Simulation summary

r2SCAN meta-GGA predicts that N diffusion along the coincidence-site-lattice interface between Mo(110) and Ru(0001) (domain matching at 15:16 surface unit cells, 24.7° twist, Ru carrying strains of 3% and 0.9%) (remark: this method missed its lab check; an idealized interface) has an energy of the substitutional N above the most stable state of N there of 0.91 eV and an energy of the interstitial N above the most stable state of N there of 0.00 eV.